First-principles data

- beta-Ge$_{3}$N$_{4}$: an optimally tuned hybrid with spin-orbit coupling calculated electronic band gap 4.09 eV
- Ag$_{2}$FeSnSe$_{4}$ (#121): HSE06 hybrid DFT calculated electronic band gap 1.14 eV
- CuCdGaS$_{3}$ (#8): HSE06 hybrid DFT calculated electronic band gap 1.41 eV
- BaSbTe$_{3}$ (#19): HSE06 hybrid DFT calculated electronic band gap 0.86 eV
- CdCN$_{2}$ (#166): r2SCANh calculated electronic band gap 3.52 eV
- CuGaCl$_{4}$ (#112): HSE06 hybrid DFT calculated electronic band gap 3.79 eV
- ordered SnSe$_{0.5}$S$_{0.5}$ (#11): HSE06 hybrid DFT calculated electronic band gap 0.94 eV
- ordered ZnSe$_{0.5}$S$_{0.5}$ (#122): HSE06 hybrid DFT calculated electronic band gap 2.75 eV
- BiSn3Te4 (R-3m): r2SCAN+rVV10 calculated electronic band gap 0.00 eV
- Ba4SiP4 (P-43n): HSE06 hybrid DFT calculated electronic band gap 1.75 eV
- Ba2NF (R-3m): G0W0 with spin-orbit coupling calculated electronic band gap 2.18 eV
- DyTiSbO$_{6}$ (#149): HSE06 hybrid DFT (remark: 4f levels left out) calculated electronic band gap 4.63 eV